Calculated properties

compound	space group	case	theory	result	observed
monoclinic Bi1 O2 Tl1	P21/m, monoclinic	-	DD-r2SCANH with spin-orbit coupling	DD-r2SCANH minimum direct gap minus fundamental gap 0.78 eV	-
SiO2: α-quartz with 1 O and 1 P added, and 1 Si removed, in charge state +1, structure 44bf87	-	-	DFT-r2SCAN	E_rel (start = 0) -2.76 eV	-
orthorhombic Cd1 Cs2 S2	Ibam, orthorhombic	V_Cd^× center	r2SCAN+rVV10	change in net spin moment caused by a single vacancy 0.00 μ_B	-
trigonal Bi2 Mg2 Ra1	P-3m1, trigonal	-	r2SCAN+rVV10	ΔH_f -0.74 eV per atom	-
hexagonal Mg1 Pt2 Si1	P63/mmc, hexagonal	(10-11) facet	DFT-r2SCAN	E_surf 1.42 J/m^2	-
niobium-doped MoSe2 with a dopant concentration of 10^20 cm⁻³, grown at 1100 °C with anion share 0.7 and a hydrogen partial pressure of 10^−2.5 bar	-	-	VASP (PBEsol with hybrid band edges)	log₁₀ of the hole density in cm⁻³ 19.07; common logarithm of the compensating charge per cubic centimetre 16.13; supersaturation expressed as a chemical potential difference -0.573 eV	-
orthorhombic Ba1 Cu8 Sr1	Cmcm, orthorhombic	-	DFT-PBE	magnetic moment per atom 0.00 Bohr magnetons per atom	-
tetragonal O2 Ti1	P4/nmm, tetragonal	(210) facet	HSE06, with the vacuum from r2SCAN+rVV10	HSE06 ionization potential of the most stable surface 9.23 eV; electron affinity χ calculated with HSE06 6.28 eV	O2 Ti1 (phase not stated): ionisation energy = 7.3 eV, electron affinity = 3.9 eV
trigonal Pb5 Sn2 Te8	P-3m1, trigonal	(01-13) facet	DFT-r2SCAN	E_surf 0.24 J/m^2	-
hexagonal Te3 Ti1	P63/mcm, hexagonal	-	rev-vdW-DF2	ρ 6.31 g cm⁻³; signed distance to the hull of all other phases (positive above) 156 meV/atom; total density of states (TDOS) at E_F 0.85 per eV per atom	-
MgTe–ZnTe mixed crystal with 48% ZnTe and Li impurities at a density of 10^17.3 cm⁻³ (growth conditions: 500 °C, anion share 1)	-	-	VASP (PBEsol with hybrid band edges)	log₁₀ of the hole density in cm⁻³ 14.88; common logarithm of the compensating charge per cubic centimetre 16.98; supersaturation expressed as a chemical potential difference -0.318 eV	-
cubic B1 Sn1 Th3	Pm-3m, cubic	(210) facet	r2SCAN+rVV10	E_surf 1.30 J/m^2	-